Computed values

formula & system & theory & remark & isotropic ²⁷Al HFCC [MHz] & ²⁷Al dipolar hyperfine coupling b (A_∥ = a_iso + 2b) [MHz] \\
\hline
wurtzite AlN & beryllium substitutional on aluminum complexed with a scandium substitutional on aluminum, charge 0, spin 1/2, about C1 symmetry, nucleus: Al with 4 N at 1.87 to 1.90 Å, 1.88 Å from the atom with the most spin, the lower in isotropic coupling's size of 2 such & PBEsol on HSE06 geometries & the isotropic part lacks core polarization & -21.5 & 0.81 \\
sapphire (Al2O3) & niobium substitutional on aluminum, charge +1, spin 1/2, about C1 symmetry, nucleus: Al with 6 O at 1.85 to 1.98 Å, 3.59 Å from the atom with the most spin & PBEsol on HSE06 geometries & the isotropic part lacks core polarization & 17.0 & 1.11 \\